compound & space group & case & method & result \\
\hline
CrAlB & P2/m & - & GGA-PBEsol & lattice constant a 2.849 Å; lattice constant b 2.848 Å; lattice constant c 8.509 Å; density 4.379 g/cm³; mean distance to the nearest neighbour 2.071 Å; mean distance from Cr to its 6 nearest neighbours 2.129 Å \\
FeCoNi$_{2}$ & P$\bar{3}$m1 & (11$\bar{2}$0) face, film thickness 3.7 Å & r²SCAN & mean distance to the nearest neighbour 2.357 Å; distance between the film's outermost nuclei 2.378 Å; shortest distance between two atoms 2.246 Å \\
Hf2Zr2Ta3NbSn4 & C2 & - & PET-OMat-S (machine-learned potential) & energy of formation -0.30 eV/atom \\
PbRuTeO$_{6}$ & P312 & (11$\bar{2}$0) face, film thickness 10.5 Å & r²SCAN & work function 5.46 eV \\
TiAgCuAl$_{9}$ & P4mm & - & AM05 & density of states within about 0.4 eV of the Fermi level 0.411 states/eV per atom \\
Hf2Ti3Al2C3 & R-3m & Ta substituting for Ti (3-fold site), 1 in 12 & GGA-PBEsol & density of states within about 0.4 eV of the Fermi level 0.324 states/eV per atom \\
AlInCu & Ima2 & - & r²SCAN & mean distance from In to its 15 nearest neighbours 3.087 Å \\
Pd$_{12}$Ag$_{3}$Ge & P4/mmm & neutral point defect Ge$_{\mathrm{Ag}}$ (site 2 of 2), periodic cell with 32 atoms & r²SCAN & mean outward shift of the defect site's first shell of neighbours -0.035 Å; largest shift of a host atom 0.674 Å \\